Calculated properties

HISS run on O vacancy near the interface of HfO2/SiO2 on Si(001) (model 2), d = 0.1 Å into a-SiO2 from the second SiO2–HfO2 interface (#3), site coordinated by 1 Hf and 1 Si (remark: one site in one model; a nearby site is lower; a lower state of another sort isn't counted; includes a wider rearrangement of the stack; not converged with the cell's size; the same calculation in HSE06 missed its lab check) finished: E(+2/0) − E_V, with E_V of Si = 0.78 eV